DFT results

crystal  case  method  remark  result
Si + Sb system (two neutral atoms in free space)  lowest electronic state found, head-on collision, by centre-of-mass energy  scalar-relativistic PBE0  not checked against measurements  apsis of the collision at 1 eV 1.813 angstrom; apsis of the collision at 3 eV 1.732 angstrom; apsis of the collision at 10 eV 1.566 angstrom; apsis of the collision at 30 eV 1.332 angstrom; apsis of the collision at 100 eV 1.036 angstrom; apsis of the collision at 300 eV 0.796 angstrom
gas-phase dissociative ionization e⁻ + SnH3(OiPr) → SnH3⁺ + OiPr + 2 e⁻  -  CCSD(T)//ωB97X-D3(BJ)  not checked against measurements  0 K thermochemical limit for the reaction 11.07 eV